amorphous Al2O3 on amorphous In3GaZn2O8, model's 8 O atoms bonded to two Al and one In in the amorphous Al2O3 in a stack; PBEsol on HSE06 geometries (remark: atoms' shifts narrowly missed their lab check; one small model of the interface; includes this model's interface dipole); average initial-state oxygen 1s core-level binding energy shift with respect to the mean line position within the amorphous In₃GaZn₂O₈ -0.49 eV; minimum initial-state O 1s core-level shift relative to the mean line inside the amorphous In₃GaZn₂O₈ -0.91 eV; upper end of the range of initial-state O 1s binding-energy shifts from the average line inside the a-In₃GaZn₂O₈ -0.14 eV
wurtzite AlN with Be on 16.7% of the cation sites and Si on 16.7% of the cation sites, stress-free, one quasi-random Al32Be8Si8N48 cell; HSE (remark: the same calculation in r2SCAN+rVV10 missed its lab check); high-frequency dielectric constant perpendicular to the c axis 4.20; electronic dielectric constant along [0001] 4.38
(101) surface of α-cristobalite SiO₂ bearing 2.4 trimethylsiloxy and 2.4 OH groups per square nanometer, C atom (in a molecule with no bond to the surface; bonded to H and 2 O) of intact adsorbed HCOOH, coverage 0.61 per nm²; r2SCAN on r2SCAN+rVV10 geometries (remark: one of several forms of this termination; at best metastable, as a reacted form is lower); initial-state Bader charge of C (no core hole) 1.65 e
reaction 3 Rh(acac)(CO)2(g) + 4 SiH4(g) → Rh3Si4(s) + 3 CH3CCH(g) + 3 CH2CO(g) + 6 CO(g) + 13/2 H2(g) + 3 H2O(g), acac: acetylacetonate; RPBE//rev-vdW-DF2 (remark: this method missed its lab check, putting depositions too far uphill); electronic contribution to the reaction energy 7.03 eV; Gibbs free energy of reaction at 200 °C and 1 bar partial pressure of each gas -3.81 eV; Gibbs free energy of reaction at 300 °C and 1 bar partial pressure of each gas -5.87 eV; Gibbs free energy of reaction at 400 °C and 1 bar partial pressure of each gas -7.92 eV
sinoite (disilicon dinitride oxide), point defect Ti_Si, charge -2, spin 1, about C1 symmetry, nucleus: Si with 1 O at 1.64 Å and 3 N at 1.65 to 1.75 Å, 3.07 Å from the atom with the most spin; r2SCAN on HSE06 geometries (remark: this charge is never the stable one; the ground state is unsure; the isotropic part lacks core polarization); isotropic hyperfine constant a(²⁹Si) -28.6 MHz; ²⁹Si anisotropic hyperfine parameter b (with A∥ = a + 2b) -0.82 MHz
a-In-Ga-O (cation ratio In:Ga = 3:1), O atom (bonded to 2 In and 1 Ga; 2.67 Å from the defect) at interstitial H (charge +1; as a hydroxyl; nearest metals In at 2.7 Å, In at 2.8 Å, In at 2.8 Å, In at 3.0 Å and In at 3.0 Å); LAK on r2SCAN geometries (remark: such values missed their lab check; a learned potential made the glass; includes a lasting rearrangement of the glass); ¹⁷O quadrupole coupling constant (C_Q) 4.43 MHz
reaction AlH(SH)(g) + e⁻ → AlH⁻(g) + SH(g); B2GP-PLYP-D3(BJ)//ωB97X-D3(BJ) (remark: not checked against measurements); thermodynamic energy threshold E_thr at 0 K 2.53 eV
reaction Ir(Me-amd)* → Ir(CH3NC(CH2)NCH3)* + H* on Si-terminated IrSi(011) (axes b < a < c), Me-amd: N,N'-dimethylacetamidinate; harmonic transition-state theory on r2SCAN+rVV10//rev-vdW-DF2 (remark: the same calculation in rev-vdW-DF2 missed its lab check on barriers); decadic logarithm of the forward rate coefficient in s⁻¹ at 200 °C -0.1; decadic logarithm of the forward rate coefficient in s⁻¹ at 300 °C 2.1; decadic logarithm of the forward rate coefficient in s⁻¹ at 400 °C 3.6; log₁₀(k_−1/s⁻¹), reverse step, per site with θ = 1 for each reacting adsorbate, T = 300 °C 2.9